| Crystal | Space group | Case | Theory | Remark | Result |
|---|---|---|---|---|---|
| Fe6AlGe | P4/mmm | - | DFT (LDA) | - | calculated bandgap 0.0 eV |
| SrMn2P2 | P-3m1 | - | DFT-r2SCAN | doubtful: it relaxed to a cell whose proportions differ from the given one's by over 8% | density of states N(E) averaged over approximately E_F ± 0.2 eV 0.294 states/eV per atom; spin polarisation near the Fermi level -36.98 %; maximum site-projected spin moment 4.379 μB |
| BiSb3In4O12 | Pm | - | r2SCAN+D4 | - | m_e* 0.69 mₑ |
| Cu2TlCsBr3Cl | No. 1 | under biaxial strain of +1.2% in the (001) plane | DFT-PBEsol | - | volume 33 Å³/atom |
| ordered Mg0.25Cd0.25Zn0.5Te | No. 156 | - | DFT-HSE06 | - | calculated minimum direct band gap 1.824 eV |
| γ-CuTi | - | under biaxial strain of +1.5% in the (110) plane | r2SCAN-L | - | calculated bandgap 0.0 eV |
| ordered Zr0.5Hf0.5N | No. 59 | - | PET-OMAD-S (machine-learned potential) | - | incompressibility 255 GPa |
| Hf2CuPd | Fm-3m | - | PET-OMat-S (machine-learned potential) | - | lowest zone-center optical phonon frequency (negative if imaginary) 69.40 cm^-1 |
| YCsS2 | No. 160 | - | DFT-HSE06 | - | calculated minimum direct band gap 3.809 eV |
| AgCu2Sn | P4mm | - | DFT-PBEsol | - | volume 16 Å³/atom |
| ordered Mg0.4Zn0.6O | No. 44 | - | DFT-PBEsol | - | lowest zone-center optical phonon frequency (negative if imaginary) 82.12 cm^-1; average electronic part of the relative permittivity 4.086; lattice thermal conductivity (κ_xx + κ_yy + κ_zz)/3 at 300 K 23.96 W/(m K); κ_l,avg (300 K, no isotope scattering) 25.43 W/(m K); isotropically averaged refractive index n(λ → ∞) 2.021 |
| TlLaSTe | No. 160 | - | DFT-HSE06 | - | highest Γ-point phonon frequency of the simulation cell 217.3 cm^-1 |